- CaCo2Si2, thin (100)-oriented layer, roughly 10 Å in thickness, outermost Co sites occupied by Zn: HSE06 density of states within about 0.2 eV of the Fermi energy 0.379 states/eV per atom
- Ta6VFe (No. 139): r2SCAN a 4.493 Å, lattice parameter c 13.00 Å, density 15.09 g cm⁻³, nearest-neighbor distance averaged over all atoms 2.735 Å, shortest nearest-neighbor distance 2.709 Å
- InGa4AsSb4(100) surface (No. 44), 8.7-Å-thick slab: HISS+SOC computed minimum vertical band gap 1.370 eV
- Hg3Se2Te (No. 25), indium substitutional on mercury (InHg) (site 4 of 4), substituted fraction x = 1/12: r²SCAN+D4 (remark: doubtful) energy of substitution -0.61 eV
- GeTe(110) surface (No. 83), 13.8-Å-thick slab: MS2 surface energy 0.22 J m-2
- Ir3Zn2(10-11) surface (No. 166), 7.1-Å-thick slab: r2SCAN (remark: doubtful: it includes the strain energy of another functional's geometry) surface energy 2.31 J m-2
- La3CoBi(100) surface (No. 140), 14.9-Å-thick slab: HSE06 vacuum work function 2.21 eV
- HfRh4Ga3 (No. 123), neutral rhodium-on-gallium antisite defect (RhGa) (site 1 of 3), simulation box of 32 atoms: r²SCAN+SOC density of states within about 0.4 eV of the Fermi energy 0.406 states/eV per atom